Relaxed structures from a DFT study of interstitial O near the interface of amorphous HfO2 on amorphous InGaZnO4

They can include metastable forms and reference structures, such as a clean host or a free molecule. Learned potentials proposed many of the starting structures, and made any amorphous part.

A periodic cell (Ga20Hf40In20O161Zn20), relaxed in r2SCAN:
261
Lattice="11 0 0 0 11 0 0 0 26.3517" pbc="T T T"
O 7.868 1.056 0.056
O 6.048 8.387 0.093
In 1.716 9.304 0.221
O 5.184 0.074 0.447
O 4.381 5.711 0.406
O 3.438 8.268 0.645
Ga 0.834 4.348 0.669
In 9.547 2.137 0.899
O 10.331 5.577 0.868
Zn 5.236 2.009 0.981
O 0.198 7.944 1.104
O 7.614 9.771 1.514
Zn 6.978 7.517 1.6
O 7.177 5.434 1.679
In 4.842 9.564 1.809
O 0.733 10.277 1.823
In 1.866 1.021 1.905
O 0.721 2.832 1.941
O 1.831 5.389 1.898
In 9.686 9.563 1.854
Zn 7.28 0.596 2.066
O 3.644 2.131 2.16
Ga 8.981 5.506 2.239
In 3.635 6.63 2.162
O 8.784 7.46 2.308
O 6.592 2.409 2.381
Ga 0.642 6.758 2.458
O 9.272 0.801 2.612
O 9.175 3.639 2.674
Zn 2.898 3.782 2.732
O 5.364 7.758 2.793
O 3.184 10.418 2.81
Zn 6.179 4.221 2.861
O 1.973 7.817 3.111
O 4.469 4.896 3.32
O 5.851 10.847 3.377
O 10.451 5.917 3.624
Ga 1.588 9.602 3.571
Zn 4.235 0.918 3.678
In 0.068 3.818 3.768
Zn 8.036 2.482 3.903
O 10.342 9.289 3.923
O 1.198 0.593 4.076
O 1.982 4.01 4.446
O 7.66 6.022 4.544
In 9.129 7.611 4.515
In 10.167 0.389 4.584
In 5.804 7.274 4.795
O 3.669 6.865 4.909
Ga 6.816 10.428 4.851
O 7.323 8.709 4.989
O 6.66 3.328 5.068
O 8.141 0.751 5.201
O 10.22 2.633 5.219
In 3.672 4.845 5.316
O 3.754 1.504 5.392
O 2.02 9.398 5.446
Ga 7.228 4.854 5.905
In 1.998 0.591 6.086
Ga 2.986 8 6.143
Zn 5.207 2.344 6.266
O 5.61 5.681 6.3
O 6.008 0.059 6.388
O 9.928 7.507 6.475
O 10.929 10.746 6.489
O 4.739 8.44 6.758
Zn 0.382 8.804 6.763
O 3.556 3.546 6.943
Ga 10.64 3.051 6.962
Ga 7.682 0.995 7.073
O 8.334 4.907 7.398
O 1.828 7.411 7.425
O 0.109 4.761 7.468
Ga 4.86 10.134 7.483
O 0.98 1.898 7.64
Ga 9.779 6.088 7.586
O 6.453 2.266 7.744
O 3.116 10.691 7.724
O 9.176 2.176 7.758
Zn 5.436 6.878 7.822
O 3.485 4.704 7.882
O 8.426 10.618 8.078
Zn 1.713 5.648 8.228
In 10.37 0.402 8.437
O 7.13 7.259 8.716
O 0.577 9.542 8.83
In 7.81 3.464 8.937
O 5.71 10.396 9.081
Zn 2.055 2.211 9.161
In 7.536 9.183 9.238
O 10.268 6.691 9.335
Ga 2.361 9.972 9.272
Zn 5.536 1.372 9.454
O 4.519 6.408 9.458
O 3.953 2.607 9.573
Ga 4.229 4.482 9.702
O 3.641 8.901 10.029
Ga 10.879 8.362 10.082
O 6.149 4.463 10.158
O 2.301 5.49 10.185
O 2.158 0.437 10.319
O 7.208 1.947 10.29
O 10.092 0.946 10.416
O 9.077 3.975 10.541
In 6.359 6.627 10.63
O 9.251 9.055 10.608
Ga 3.142 7.185 10.653
Ga 9.65 5.7 10.783
O 1.414 2.753 10.955
O 1.371 7.972 11.107
O 6.509 8.8 11.12
Ga 4.933 9.862 11.104
In 8.309 0.606 11.357
O 5.115 0.684 11.355
Zn 0.639 0.625 11.562
In 3.406 1.805 11.576
Zn 6.731 3.293 11.749
Ga 1.699 4.415 11.658
O 8.217 6.435 11.651
O 3.661 4.024 11.851
O 10.979 5.186 11.947
O 4.561 6.808 12
In 9.803 3.226 12.427
In 8.591 8.456 12.577
O 0.252 9.982 12.586
O 4.22 9.444 12.779
O 7.925 2.153 12.893
Ga 4.489 5.236 12.922
Ga 1.042 8.365 12.994
O 8.102 10.508 13.057
O 10.81 1.614 13.192
O 6.201 4.522 13.197
O 2.694 1.051 13.357
O 2.009 6.72 13.445
O 10.395 7.488 13.384
Zn 5.495 8.24 13.465
O 1.362 3.967 13.563
Zn 7.777 5.799 13.743
O 7.208 7.625 13.841
O 9.409 4.589 13.996
Zn 10.276 10.77 13.975
Hf 0.233 5.727 14.129
Zn 3.304 10.332 14.171
Hf 1.455 2.159 14.461
Hf 7.432 0.969 14.646
O 4.221 5.468 14.735
O 1.849 8.876 14.743
O 5.667 2.258 15.076
Hf 2.982 7.139 15.266
O 4.71 8.197 15.307
Hf 5.681 4.232 15.414
O 8.988 10.903 15.418
O 0.694 0.347 15.521
O 8.443 2.372 15.723
O 7.349 5.218 15.69
O 6.099 10.828 15.721
O 1.641 5.66 15.829
O 2.898 2.629 15.853
O 0.105 2.838 15.896
O 10.199 6.029 15.908
O 3.368 10.726 16.069
Hf 9.198 4.28 16.203
Hf 4.526 1.268 16.529
Hf 10.032 1.189 16.584
Hf 1.301 9.748 16.713
Hf 5.831 9.036 16.764
O 7.514 8.061 16.914
O 2.396 7.86 17.129
O 10.802 8.271 17.124
O 5.386 4.277 17.344
Hf 0.598 6.426 17.45
Hf 1.775 3.369 17.476
O 10.886 4.344 17.652
O 10.483 10.616 17.818
O 5.084 7.401 17.897
O 5.851 1.469 18.034
O 8.309 4.621 17.965
Hf 6.744 6.107 18.145
Hf 9.035 8.764 18.127
O 9.329 1.993 18.3
O 3.469 2.286 18.268
O 2.251 10.266 18.345
O 5.102 9.917 18.515
O 1.022 1.97 18.612
O 2.116 5.157 18.551
O 7.958 10.411 18.557
Hf 3.54 8.499 19.002
Hf 5.215 3.215 19.155
O 8.115 7.19 19.185
Hf 9.824 3.791 19.306
O 10.583 6.131 19.313
Hf 9.659 0.426 19.64
Hf 6.304 0.246 19.744
Hf 2.551 0.844 19.674
O 5.837 5.294 19.695
O 1.654 7.774 19.674
O 9.974 8.939 19.963
O 6.841 2.5 20.158
O 4.554 1.269 20.366
Hf 1.383 5.77 20.373
O 8.628 4.785 20.539
O 0.507 0.174 20.598
O 4.255 7.591 20.643
O 2.988 9.925 20.605
O 0.429 4.032 20.709
O 9.683 2.21 20.76
O 4.154 3.828 20.781
O 8.1 0.174 20.922
Hf 9.254 6.698 20.904
Hf 0.788 9.126 21.03
O 2.262 1.997 21.37
O 5.976 9.918 21.432
Hf 4.67 5.717 21.58
Hf 7.532 3.534 21.73
O 0.157 7.023 21.743
O 7.894 7.829 21.844
Hf 0.373 2.239 21.87
O 2.545 5.934 21.981
Hf 4.173 9.22 22.243
Hf 4.117 2.329 22.311
O 6.511 5.197 22.271
Hf 7.889 9.777 22.387
O 2.071 8.685 22.593
O 10.063 9.549 22.555
O 4.02 0.22 22.825
O 6.152 2.419 22.866
O 8.958 5.649 22.853
O 5.082 7.379 23.071
O 8.707 2.889 23.25
O 4.144 4.283 23.199
O 0.599 0.808 23.438
Hf 1.518 6.961 23.449
O 0.402 3.397 23.509
Hf 7.244 6.72 23.543
O 8.505 0.112 24.006
O 7.24 8.758 24.103
O 3.25 2.112 24.281
Hf 9.674 4.417 24.337
Hf 10.386 10.409 24.363
O 3.959 9.259 24.488
O 6.111 0.305 24.552
Hf 7.299 1.993 24.573
O 0.088 6.009 24.604
O 2.943 6.335 24.688
Hf 4.112 0.234 24.855
O 5.885 5.828 24.857
O 0.599 8.617 24.869
Hf 1.192 2.048 24.991
Hf 3.991 4.341 25.165
O 8.467 6.346 25.249
Hf 4.581 7.41 25.292
O 8.213 3.612 25.593
O 5.554 3.054 25.72
Hf 7.254 10.019 25.778
O 10.786 0.79 25.908
O 10.716 3.322 25.899
Hf 10.134 7.268 25.858
O 9.287 9.245 25.891
O 2.242 3.682 25.991
O 2.37 0.372 26.093
Zn 6.848 4.849 26.226

A periodic cell (Ga20Hf40In20O161Zn20), relaxed in r2SCAN:
261
Lattice="11 0 0 0 11 0 0 0 26.3517" pbc="T T T"
O 7.854 1.044 0.057
O 6.046 8.396 0.089
In 1.714 9.32 0.223
O 4.376 5.72 0.422
O 5.171 0.088 0.452
Ga 0.861 4.352 0.703
O 3.434 8.283 0.657
In 9.508 2.17 0.886
O 10.363 5.601 0.9
Zn 5.232 2.019 0.993
O 0.203 7.97 1.105
O 7.606 9.774 1.529
Zn 6.99 7.535 1.588
O 7.186 5.449 1.673
In 4.825 9.588 1.819
In 9.689 9.585 1.847
O 0.742 10.301 1.835
In 1.877 1.041 1.92
O 1.844 5.393 1.947
O 0.777 2.869 1.997
Zn 7.27 0.602 2.067
O 3.662 2.144 2.198
In 3.63 6.633 2.18
Ga 8.985 5.518 2.263
O 8.795 7.47 2.305
O 6.627 2.436 2.355
Ga 0.64 6.775 2.456
O 9.266 0.825 2.61
O 9.206 3.656 2.67
Zn 2.916 3.787 2.807
Zn 6.168 4.232 2.829
O 5.361 7.771 2.77
O 3.187 10.443 2.852
O 1.971 7.836 3.113
O 4.489 4.9 3.383
O 5.83 10.884 3.386
O 10.469 5.934 3.644
Ga 1.583 9.613 3.584
Zn 4.208 0.942 3.745
In 0.097 3.849 3.802
Zn 8.071 2.489 3.883
O 10.348 9.298 3.91
O 1.203 0.614 4.098
O 2.018 4.022 4.538
O 7.696 5.999 4.499
In 9.137 7.622 4.514
In 10.165 0.391 4.583
In 5.804 7.26 4.74
Ga 6.818 10.425 4.836
O 3.661 6.858 4.914
O 7.312 8.703 4.97
O 6.686 3.295 5.075
O 8.14 0.737 5.202
O 10.2 2.641 5.204
O 3.694 1.687 5.424
In 3.684 4.846 5.416
O 2.024 9.41 5.455
Ga 7.242 4.845 5.865
In 1.968 0.606 6.11
Ga 2.987 8.005 6.137
Zn 5.295 2.257 6.207
O 5.654 5.724 6.247
O 5.963 0.103 6.337
O 9.888 7.52 6.487
O 10.904 10.71 6.474
O 4.745 8.477 6.714
Zn 0.372 8.786 6.773
Ga 10.597 3.044 6.96
Ga 7.686 0.992 7.074
O 3.961 4.173 7.435
O 8.232 4.925 7.422
O 1.827 7.384 7.407
O 10.941 4.763 7.481
Ga 4.858 10.154 7.468
O 2.494 3.968 7.639
Ga 9.658 6.118 7.609
O 0.885 1.838 7.652
Zn 5.561 6.977 7.736
O 3.12 10.717 7.71
O 6.431 2.243 7.759
O 9.133 2.171 7.751
O 8.424 10.601 8.048
Zn 1.581 5.646 8.21
In 10.368 0.384 8.432
O 7.2 7.282 8.702
O 0.586 9.532 8.825
In 7.811 3.449 8.945
O 5.724 10.399 9.05
Zn 2.026 2.452 9.089
O 4.509 6.375 9.237
O 10.264 6.689 9.332
In 7.547 9.213 9.266
Ga 2.365 10.005 9.267
Ga 4.335 4.489 9.402
Zn 5.514 1.364 9.475
O 3.973 2.668 9.618
O 3.638 8.878 9.977
O 6.16 4.487 10.095
O 2.38 5.418 10.117
Ga 10.886 8.356 10.084
O 2.146 0.457 10.31
O 7.174 1.96 10.319
O 10.064 0.925 10.405
Ga 3.147 7.132 10.539
O 9.059 3.968 10.576
In 6.352 6.618 10.579
O 9.258 9.048 10.612
Ga 9.647 5.696 10.785
O 1.344 2.777 10.915
O 1.385 7.917 11.078
O 6.476 8.774 11.097
Ga 4.896 9.823 11.106
O 5.05 0.643 11.331
In 8.305 0.631 11.386
Zn 0.627 0.602 11.534
In 3.359 1.813 11.557
Ga 1.711 4.413 11.646
O 8.204 6.439 11.631
Zn 6.763 3.316 11.752
O 0.009 5.226 11.919
O 4.548 6.733 11.858
O 3.518 3.929 12.103
In 9.879 3.225 12.435
In 8.6 8.447 12.575
O 0.259 9.942 12.56
O 4.198 9.377 12.78
O 7.951 2.16 12.91
Ga 4.464 5.23 12.894
Ga 1.059 8.328 12.966
O 8.046 10.489 13.047
O 10.803 1.554 13.181
O 6.188 4.529 13.164
O 2.669 1.016 13.344
O 2.018 6.692 13.446
O 10.396 7.483 13.379
Zn 5.523 8.263 13.493
O 1.202 3.916 13.582
Zn 7.771 5.782 13.714
O 7.214 7.612 13.839
O 9.398 4.592 13.983
Zn 10.302 10.727 13.972
Hf 0.229 5.719 14.131
Zn 3.288 10.315 14.159
Hf 1.446 2.123 14.463
Hf 7.433 0.963 14.638
O 4.255 5.517 14.719
O 1.846 8.858 14.739
O 5.666 2.258 15.068
Hf 2.988 7.137 15.267
O 4.71 8.217 15.323
Hf 5.671 4.235 15.4
O 8.991 10.887 15.395
O 0.684 0.321 15.52
O 8.441 2.355 15.733
O 7.347 5.199 15.674
O 6.098 10.828 15.726
O 2.892 2.627 15.842
O 1.648 5.654 15.83
O 0.102 2.802 15.92
O 10.198 6.015 15.911
O 3.362 10.729 16.061
Hf 9.19 4.268 16.197
Hf 4.526 1.267 16.519
Hf 10.019 1.167 16.584
Hf 1.304 9.732 16.715
Hf 5.836 9.041 16.778
O 7.514 8.051 16.919
O 2.398 7.853 17.135
O 10.802 8.26 17.128
O 5.38 4.276 17.334
Hf 0.596 6.412 17.447
Hf 1.766 3.356 17.473
O 10.882 4.336 17.653
O 10.478 10.602 17.825
O 5.085 7.401 17.907
O 5.846 1.466 18.034
O 8.305 4.615 17.963
Hf 6.741 6.103 18.146
Hf 9.036 8.755 18.132
O 9.327 1.983 18.307
O 3.465 2.28 18.261
O 2.25 10.261 18.347
O 5.098 9.915 18.527
O 1.022 1.967 18.63
O 2.11 5.145 18.553
O 7.952 10.401 18.557
Hf 3.538 8.494 19.007
Hf 5.209 3.213 19.149
O 8.113 7.181 19.191
Hf 9.821 3.785 19.307
O 10.582 6.123 19.317
Hf 9.657 0.421 19.643
Hf 6.3 0.247 19.746
Hf 2.549 0.84 19.673
O 5.835 5.287 19.695
O 1.655 7.768 19.681
O 9.971 8.926 19.972
O 6.834 2.498 20.159
O 4.549 1.269 20.367
Hf 1.381 5.763 20.374
O 8.629 4.781 20.547
O 0.503 0.168 20.606
O 2.983 9.92 20.61
O 0.424 4.027 20.718
O 4.255 7.589 20.652
O 9.68 2.205 20.768
O 4.151 3.828 20.783
O 8.097 0.17 20.921
Hf 9.254 6.696 20.908
Hf 0.788 9.12 21.034
O 2.259 1.993 21.373
O 5.973 9.919 21.439
Hf 4.667 5.715 21.584
Hf 7.524 3.533 21.73
O 0.156 7.02 21.749
O 7.89 7.825 21.848
Hf 0.372 2.233 21.873
O 2.542 5.93 21.986
Hf 4.17 9.22 22.247
Hf 4.111 2.329 22.313
O 6.508 5.199 22.276
Hf 7.888 9.775 22.389
O 2.069 8.683 22.599
O 10.059 9.552 22.561
O 4.014 0.22 22.829
O 6.145 2.414 22.868
O 8.958 5.653 22.868
O 5.083 7.382 23.084
O 4.144 4.284 23.206
O 8.689 2.902 23.263
O 0.6 0.81 23.449
O 0.389 3.393 23.52
Hf 1.517 6.96 23.452
Hf 7.242 6.72 23.55
O 8.5 0.117 24.007
O 7.253 8.755 24.11
O 3.245 2.114 24.283
Hf 9.68 4.416 24.346
Hf 10.382 10.417 24.367
O 3.947 9.262 24.498
O 6.105 0.298 24.553
Hf 7.286 1.99 24.577
O 0.085 6.015 24.612
O 2.942 6.336 24.695
Hf 4.106 0.238 24.857
O 5.881 5.827 24.868
O 0.593 8.625 24.875
Hf 1.19 2.056 25.005
Hf 4 4.346 25.173
O 8.467 6.333 25.27
Hf 4.574 7.415 25.303
O 8.237 3.588 25.628
O 5.56 3.051 25.719
Hf 7.251 10.019 25.782
O 10.771 0.808 25.913
O 10.736 3.342 25.929
Hf 10.135 7.271 25.87
O 9.284 9.252 25.904
O 2.255 3.685 26.006
O 2.366 0.388 26.105
Zn 6.883 4.863 26.219

A periodic cell (Ga20Hf40In20O161Zn20, charge +1, net moment 1 μB), relaxed in r2SCAN:
261
Lattice="11 0 0 0 11 0 0 0 26.3517" pbc="T T T"
O 7.875 1.01 0.112
O 6.057 8.408 0.142
In 1.717 9.297 0.223
O 4.392 5.707 0.425
O 5.158 0.108 0.468
Ga 0.886 4.335 0.722
O 3.423 8.24 0.653
O 10.363 5.593 0.85
In 9.553 2.196 0.881
Zn 5.132 2.063 0.977
O 0.193 7.94 1.121
O 7.639 9.848 1.54
Zn 6.884 7.401 1.606
O 7.167 5.395 1.686
In 4.802 9.539 1.767
In 9.706 9.5 1.827
O 0.725 10.275 1.83
In 1.849 1.035 1.922
Zn 7.214 0.651 1.967
O 0.709 2.821 1.983
O 1.815 5.366 1.991
O 3.622 2.15 2.227
Ga 8.995 5.553 2.186
In 3.628 6.552 2.203
O 8.705 7.492 2.248
O 6.594 2.442 2.284
Ga 0.653 6.773 2.495
O 9.237 3.714 2.587
O 9.137 0.962 2.725
O 5.31 7.756 2.81
O 3.204 10.425 2.846
Zn 2.944 3.749 3.022
Zn 6.184 4.225 2.95
O 1.985 7.836 3.125
O 5.924 10.906 3.252
O 4.493 4.898 3.457
O 10.385 5.983 3.614
Ga 1.608 9.61 3.581
Zn 4.272 0.862 3.691
Zn 8.219 2.494 3.774
In 0.055 3.871 3.783
O 10.195 9.301 3.91
O 1.123 0.515 4.07
O 7.584 6.058 4.523
In 9.028 7.636 4.532
In 10.098 0.35 4.615
O 1.888 4.159 4.591
In 5.675 7.197 4.808
Ga 6.745 10.403 4.828
O 6.896 3.352 4.907
O 3.581 6.758 5.012
O 7.185 8.684 5.03
O 3.225 1.756 5.071
O 10.177 2.633 5.209
O 8.08 0.612 5.379
O 1.973 9.378 5.452
In 3.569 4.771 5.697
O 5.413 0.159 5.862
Zn 5.764 2.138 5.944
Ga 7.258 4.875 5.889
O 3.945 2.654 5.98
In 1.855 0.505 6.127
Ga 2.913 7.967 6.176
O 5.615 5.583 6.367
O 9.844 7.538 6.486
O 10.861 10.761 6.545
O 4.698 8.438 6.698
Zn 0.298 8.811 6.844
Ga 10.684 3.104 6.938
Ga 7.995 1.012 7.215
Ga 4.798 10.182 7.305
O 8.329 4.893 7.384
O 0.061 4.817 7.452
O 1.747 7.496 7.494
O 1.021 1.941 7.615
Ga 9.726 6.127 7.616
O 6.612 2.16 7.667
O 3.179 4.622 7.743
O 3.075 10.711 7.695
Zn 5.541 6.979 7.763
O 9.307 2.229 7.861
O 8.606 10.626 8.213
Zn 1.659 5.703 8.254
In 10.526 0.476 8.597
O 7.223 7.265 8.676
O 5.869 10.478 8.716
In 7.793 3.5 8.947
O 0.586 9.578 8.879
Zn 2.114 2.37 9.109
In 7.548 9.202 9.224
Ga 4.199 4.576 9.331
O 4.534 6.487 9.327
Ga 2.387 10.001 9.283
Zn 5.527 1.348 9.361
O 10.279 6.702 9.353
O 4.006 2.685 9.537
O 6.114 4.503 10.02
O 3.671 8.937 10.028
Ga 10.887 8.376 10.119
O 2.411 5.46 10.216
O 2.118 0.496 10.262
O 7.156 1.968 10.282
O 10.091 1.038 10.538
O 9.008 4.003 10.594
In 6.358 6.621 10.572
Ga 3.177 7.178 10.607
O 9.258 9.069 10.633
Ga 9.649 5.713 10.807
O 1.411 2.793 10.914
O 6.47 8.822 11.037
O 1.409 7.962 11.094
O 5.044 0.613 11.198
Ga 4.888 9.806 11.205
In 8.268 0.621 11.362
In 3.413 1.838 11.531
Zn 0.688 0.64 11.617
O 8.201 6.469 11.633
Zn 6.756 3.34 11.709
Ga 1.74 4.416 11.689
O 0.003 5.19 11.928
O 4.586 6.781 11.934
O 3.569 3.912 12.118
In 9.847 3.198 12.416
In 8.607 8.466 12.588
O 0.278 9.96 12.578
O 7.929 2.156 12.889
Ga 4.499 5.229 12.895
O 4.233 9.401 12.865
Ga 1.066 8.339 12.986
O 8.02 10.499 13.045
O 10.819 1.592 13.24
O 6.221 4.533 13.155
O 2.666 1.014 13.298
O 2.024 6.701 13.448
O 10.406 7.482 13.365
Zn 5.527 8.22 13.546
O 1.266 3.941 13.595
Zn 7.79 5.785 13.711
O 7.24 7.618 13.856
O 9.412 4.58 13.982
Zn 10.328 10.743 13.988
Hf 0.234 5.716 14.125
Zn 3.266 10.341 14.195
Hf 1.482 2.145 14.464
Hf 7.449 0.962 14.634
O 4.272 5.512 14.722
O 1.856 8.86 14.754
O 5.688 2.253 15.069
Hf 2.996 7.126 15.272
Hf 5.686 4.231 15.401
O 4.721 8.199 15.36
O 9.011 10.887 15.393
O 0.714 0.319 15.532
O 8.474 2.356 15.722
O 7.359 5.201 15.676
O 6.119 10.829 15.74
O 2.93 2.628 15.848
O 1.66 5.649 15.832
O 0.15 2.8 15.932
O 10.21 6.017 15.906
O 3.379 10.734 16.088
Hf 9.198 4.271 16.19
Hf 4.553 1.266 16.529
Hf 10.044 1.169 16.581
Hf 1.31 9.726 16.728
Hf 5.851 9.046 16.792
O 7.525 8.046 16.931
O 2.407 7.845 17.143
O 10.81 8.255 17.137
O 5.399 4.274 17.338
Hf 0.607 6.406 17.442
Hf 1.783 3.35 17.473
O 10.894 4.335 17.651
O 10.484 10.6 17.831
O 5.101 7.405 17.931
O 5.871 1.468 18.049
O 8.317 4.614 17.961
Hf 6.753 6.103 18.146
Hf 9.047 8.751 18.139
O 9.343 1.98 18.305
O 3.484 2.272 18.269
O 2.253 10.248 18.365
O 5.105 9.921 18.54
O 1.039 1.966 18.643
O 2.124 5.138 18.554
O 7.961 10.396 18.573
Hf 3.553 8.488 19.009
Hf 5.225 3.213 19.151
O 8.126 7.178 19.197
Hf 9.831 3.784 19.298
O 10.599 6.117 19.321
Hf 9.661 0.422 19.644
Hf 2.563 0.837 19.673
O 5.844 5.286 19.701
O 1.674 7.76 19.691
Hf 6.311 0.244 19.753
O 9.986 8.911 19.985
O 6.843 2.495 20.176
O 4.561 1.262 20.38
Hf 1.393 5.748 20.367
O 8.636 4.782 20.536
O 0.502 0.168 20.617
O 2.989 9.914 20.623
O 0.435 4.015 20.719
O 4.268 7.59 20.664
O 9.673 2.21 20.773
O 4.157 3.82 20.781
O 8.109 0.161 20.938
Hf 9.27 6.696 20.901
Hf 0.813 9.114 21.025
O 2.271 1.98 21.383
O 5.984 9.909 21.452
Hf 4.681 5.706 21.574
Hf 7.56 3.53 21.727
O 0.171 7.02 21.752
Hf 0.379 2.223 21.863
O 7.903 7.814 21.86
O 2.557 5.919 21.983
Hf 4.183 9.208 22.247
Hf 4.12 2.321 22.307
O 6.517 5.181 22.281
Hf 7.894 9.762 22.391
O 2.078 8.681 22.611
O 10.045 9.551 22.587
O 4.026 0.212 22.838
O 6.165 2.408 22.884
O 8.966 5.621 22.857
O 5.088 7.363 23.093
O 4.154 4.272 23.202
O 8.702 2.883 23.277
Hf 1.534 6.946 23.432
O 0.602 0.798 23.46
O 0.402 3.381 23.512
Hf 7.254 6.69 23.545
O 8.491 0.104 24.052
O 7.241 8.733 24.122
O 3.251 2.11 24.291
Hf 9.694 4.405 24.347
Hf 10.397 10.409 24.374
O 3.969 9.25 24.514
O 6.108 0.293 24.572
Hf 7.283 1.984 24.561
O 0.101 6.009 24.586
O 2.96 6.32 24.697
Hf 4.101 0.229 24.86
O 5.904 5.82 24.886
O 0.594 8.626 24.886
Hf 1.198 2.06 24.999
Hf 3.991 4.342 25.162
O 8.487 6.304 25.253
Hf 4.583 7.394 25.297
O 5.567 3.055 25.713
O 8.255 3.543 25.651
Hf 7.261 9.998 25.75
Hf 10.148 7.246 25.85
O 10.761 0.822 25.93
O 10.768 3.359 25.911
O 9.281 9.231 25.92
O 2.274 3.668 26.025
O 2.36 0.37 26.112
Zn 6.846 4.776 26.235
